Task: estimate the r2SCAN+rVV10 result for the CuGaTeS(110) surface (space group No. 24).
Answer: specific surface energy 0.51 J m⁻²

Task: estimate the r2SCAN result for the (010) surface of Ba2Cu3Sn5 (space group Ibam).
Answer: specific surface energy 0.67 J m⁻²